NbRuIrCo (space group Pmmm), at 1.5 GPa by DFT (r2SCAN) → largest Ru–ligand distance in the first coordination shell 2.699 angstrom, volume change -0.504 %